| formula | case | theory | net atoms-in-molecules (AIM) charge of the adsorbate [e] | adsorption-induced work function shift Δφ [eV] | wavenumber of the stiffest harmonic adsorbate mode [cm-1] |
|---|---|---|---|---|---|
| I-precovered Ru(0001) (5.9 I per nm²) with adsorbed HF | 1.02 nm² cell | rev-vdW-DF2 | -0.06 | 0.00 | 3409 |